Calculations on a vacancy on In's site in ZnInGaO4 (R3m) (ordered model, charge -3, no free-carrier scattering, 1e20 defects/cm³, averaged over directions) with PBEsol (partly with r2SCAN force constants) + T-matrix and Boltzmann transport (remark: the same calculation in r2SCAN missed its lab check on dopants that give free carriers; the defect's scattering is probably a little low; the real, disordered material conducts heat much less well; a lower structure may have been missed; this charge state may not be the stable one) yield a phonon thermal conductivity at 200 K of 22.9 W/m·K, a phonon thermal conductivity at 400 K of 11.9 W/m·K and a phonon thermal conductivity at 600 K of 8.12 W/m·K.